We ran r²SCAN on Re₃C (space group Cmcm) (at the lattice parameters of Re₃B) and found that its average nearest-neighbor distance ⟨d_NN⟩ is 2.186 Å and its average of the 6 shortest interatomic distances from the C site is 2.187 Å. When Al₂Cu (space group I4/mmm) (ε = +2% along [100], all other strain components zero) is calculated with GGA-PBEsol, the average nearest-neighbor distance ⟨d_NN⟩ is 2.617 Å, the minimum first-shell coordination distance d_min of Al is 2.617 Å and the maximum distance from Al to its first-shell neighbors is 2.936 Å. When W₂Mo₂Se₃Te₅ (space group Pm) (under +3.38% shear between [100] and [010]) is calculated with PBE+D3(BJ), the average nearest-neighbor distance ⟨d_NN⟩ is 2.650 Å, the minimum first-shell coordination distance d_min of Mo is 2.517 Å and the maximum distance from Mo to its first-shell neighbors is 2.879 Å. When Sn₂STe (space group P4/mmm) (at the lattice parameters of Ge₂STe) is calculated with r²SCAN, the average nearest-neighbor distance ⟨d_NN⟩ is 2.862 Å and the average of the 6 shortest interatomic distances from the Sn site is 2.863 Å.